DFT results

According to HSE12s, MgAuBiTe3 (010) [#11] (8.8 Å thick) has a computed smallest direct gap of 1.593 eV.